Simulation summary

fluorinated monoclinic HfO2(001), with 7.6 bridging F per nm², surface Hf atom (bonded to 5 O and 2 F, and to N of the adsorbate; 1.3 Å below the adsorbate-free surface's top heavy atom) beside intact adsorbed N2H4, coverage 0.95 per nm² by PBEsol ΔSCF on r2SCAN+rVV10 geometries (remark: its lab check passed, but had no case like this; one of several forms of this termination; the surface is metastable, as it has a lower form; less sure for a transition metal in a compound) → ΔEB(Hf 4f7/2) relative to the substrate line 0.38 eV